We ran DFT (r2SCAN) on a Ga atom (bonded to 4 O; 3.93 Å from the defect) at an O vacancy holding one H (charge -1; as H on metal; the missing O was bonded to 2 In and 2 Zn; nearest metals Zn at 1.7 Å, Zn at 1.9 Å, In at 2.7 Å, In at 2.7 Å and Ga at 3.2 Å) in amorphous InGaZnO4 generated with a cooling rate of 270 K/ps (remark: such values missed their lab check; a learned potential made the glass; metals trap two of the electrons, and in HSE06 such forms are almost never as stable as charge +1; includes a lasting rearrangement of the glass) and found that its ⁷¹Ga quadrupole coupling constant (C_Q) is -23.6 MHz and its ηQ is 0.73.
When a Ga atom (bonded to 4 O; 3.92 Å from the defect) at an O vacancy (charge +2; the missing O was bonded to 4 Zn; nearest metals Zn at 2.1 Å, Zn at 2.4 Å, Zn at 2.5 Å, Zn at 2.9 Å and Ga at 3.0 Å) in amorphous Ga-Zn-O with Ga:Zn = 1:2 is calculated with LAK on r2SCAN geometries (remark: such values missed their lab check; a learned potential made the glass; includes a lasting rearrangement of the glass), the ⁷¹Ga quadrupole coupling constant (C_Q) is 22.2 MHz.
We ran r2SCAN with semicore states on a Ga atom (bonded to 5 O at 1.87 to 1.98 Å) in amorphous phase of In-Ga-Zn-O with 2:2:1 cation stoichiometry (sample 8, generated by quenching, no defect introduced) (remark: such values missed their lab check; a learned potential made the glass) and found that its ⁷¹Ga quadrupole coupling constant (C_Q) is 6.2 MHz.
When a Ga atom (bonded to 5 O at 1.87 to 2.06 Å) in amorphous phase of In-Ga-Zn-O with 10:1:1 cation stoichiometry (sample 3, generated by quenching, no defect introduced) is calculated with HSE06 on r2SCAN geometries (remark: such values missed their lab check; a learned potential made the glass), the ⁷¹Ga quadrupole coupling constant (C_Q) is 9.2 MHz.
We ran HSE06 on r2SCAN geometries on a Ga atom (bonded to 4 O; 3.26 Å from the defect) at interstitial H (charge -1; as a hydroxyl; nearest metals Zn at 2.4 Å, Zn at 2.5 Å, Ga at 2.5 Å, Ga at 2.8 Å and In at 3.2 Å) in amorphous phase of In-Ga-Zn-O with 1:1:4 cation stoichiometry (remark: such values missed their lab check; a learned potential made the glass; it may ionize in a larger cell; metals trap two of the electrons, and in HSE06 such forms are almost never as stable as charge +1; includes a lasting rearrangement of the glass) and found that its ⁷¹Ga quadrupole coupling constant (C_Q) is -10.0 MHz.
We ran LAK on r2SCAN geometries on a Ga atom (bonded to 4 O; 3.93 Å from the defect) at interstitial H (charge -1; as a hydroxyl; nearest metals Ga at 2.6 Å, Ga at 2.6 Å, Ga at 2.7 Å, Ga at 2.8 Å and Ga at 2.8 Å) in amorphous In-Ga-O with In:Ga = 1:5 (remark: such values missed their lab check; a learned potential made the glass; metals trap two of the electrons, and in HSE06 such forms are almost never as stable as charge +1; includes a lasting rearrangement of the glass) and found that its ⁷¹Ga quadrupole coupling constant (C_Q) is -15.4 MHz.
When a Ga atom (bonded to 5 O; 3.49 Å from the defect) at an O vacancy holding two H (charge +2; as one H on metal and a hydroxyl; the missing O was bonded to 2 In, 1 Ga and 1 Zn; nearest metals Zn at 1.9 Å, In at 2.2 Å, Ga at 2.4 Å, In at 2.6 Å and Zn at 3.2 Å) in amorphous phase of In-Ga-Zn-O with 2:1:2 cation stoichiometry is calculated with HSE06 on r2SCAN geometries (remark: such values missed their lab check; a learned potential made the glass; the sign means little, as η is near 1), the ⁷¹Ga quadrupole coupling constant (C_Q) is 25.9 MHz.
We ran r2SCAN with semicore states on a Ga atom (bonded to 4 O at 1.80 to 1.86 Å) (the higher in coupling of 2 such) in amorphous phase of In-Ga-Zn-O with 1:3:2 cation stoichiometry (sample 4, generated by quenching, no defect introduced) (remark: such values missed their lab check; a learned potential made the glass) and found that its ⁷¹Ga quadrupole coupling constant (C_Q) is 21.5 MHz.
When a Ga atom (bonded to 4 O at 1.86 to 1.91 Å) in amorphous phase of In-Ga-Zn-O with 3:1:1 cation stoichiometry (sample 1, generated by quenching, no defect introduced) is calculated with DFT (r2SCAN) (remark: such values missed their lab check; a learned potential made the glass; the sign means little, as η is near 1), the ⁷¹Ga quadrupole coupling constant (C_Q) is -8.8 MHz and the ηQ is 0.90.
We ran LAK on r2SCAN geometries on a Ga atom (bonded to 5 O at 1.83 to 2.15 Å) in amorphous In-Ga-Zn oxide (In:Ga:Zn = 1:4:1) (defect-free, quenched sample 2) (remark: such values missed their lab check; a learned potential made the glass) and found that its ⁷¹Ga quadrupole coupling constant (C_Q) is 18.7 MHz.
We ran HSE06 on r2SCAN geometries on a Ga atom (neighbours O at 1.80, 1.81, 1.86 and 1.94 Å; nearest metal Zn at 3.16 Å; 2.41 Å from the defect) at interstitial H (charge +1; as a hydroxyl; nearest metals Ga at 2.4 Å, Zn at 2.5 Å, Zn at 2.6 Å, Zn at 2.8 Å and Ga at 2.9 Å) in amorphous In-Ga-Zn oxide (In:Ga:Zn = 1:1:2) (remark: such values missed their lab check; a learned potential made the glass) and found that its ⁷¹Ga quadrupole coupling constant (C_Q) is -23.4 MHz and its ηQ is 0.70.
We ran LAK on r2SCAN geometries on a Ga atom (bonded to 4 O at 1.81 to 1.90 Å) (the higher in coupling of 2 such) in amorphous Ga-Zn-O with Ga:Zn = 2:1 (sample 1, generated by quenching, no defect introduced) (remark: such values missed their lab check; a learned potential made the glass) and found that its ⁷¹Ga quadrupole coupling constant (C_Q) is 17.7 MHz.
We ran DFT (r2SCAN) on a Ga atom (bonded to 4 O; 3.86 Å from the defect) at an O vacancy holding one H (charge +1; as H on metal; the missing O was bonded to 3 Ga; nearest metals Ga at 1.8 Å, Ga at 2.0 Å, Ga at 2.3 Å, Ga at 3.1 Å and Ga at 3.2 Å) in Ga2O3 in the amorphous state (remark: such values missed their lab check; a learned potential made the glass) and found that its ⁷¹Ga quadrupole coupling constant (C_Q) is 6.1 MHz and its ηQ is 0.48.
We ran HSE06 on r2SCAN geometries on a Ga atom (bonded to 4 O; 2.67 Å from the defect) at interstitial H (charge -1; as a hydroxyl; nearest metals Zn at 2.2 Å, In at 2.4 Å, In at 2.6 Å, Ga at 2.7 Å and Zn at 3.2 Å) in amorphous phase of In-Ga-Zn-O with 4:1:1 cation stoichiometry (remark: such values missed their lab check; a learned potential made the glass; the structure isn't a minimum in HSE06; metals trap two of the electrons, and in HSE06 such forms are almost never as stable as charge +1; includes a lasting rearrangement of the glass) and found that its ⁷¹Ga quadrupole coupling constant (C_Q) is -13.0 MHz.
We ran DFT (r2SCAN) on a Ga atom (bonded to 4 O and 1 H; to 4 O without the defect; 2.15 Å from the defect) at interstitial H (charge -1; as H on metal; nearest metals In at 1.8 Å, In at 2.0 Å, Ga at 2.1 Å, In at 2.6 Å and In at 3.5 Å) in amorphous phase of In-Ga-Zn-O with 4:2:3 cation stoichiometry (remark: such values missed their lab check; a learned potential made the glass; usually not the lowest form at this charge) and found that its ⁷¹Ga quadrupole coupling constant (C_Q) is -7.0 MHz and its ηQ is 0.68.
When a Ga atom (neighbours O at 1.81, 1.85, 1.89 and 1.90 Å; nearest metal Zn at 3.04 Å; 3.02 Å from the defect) at interstitial H (charge +1; as a hydroxyl; nearest metals Zn at 2.3 Å, Ga at 2.5 Å, In at 2.7 Å, Zn at 2.8 Å and Ga at 3.0 Å) in amorphous In-Ga-Zn oxide (In:Ga:Zn = 1:2:1) is calculated with HSE06 on r2SCAN geometries (remark: such values missed their lab check; a learned potential made the glass; includes a lasting rearrangement of the glass), the ⁷¹Ga quadrupole coupling constant (C_Q) is 23.6 MHz and the ηQ is 0.29.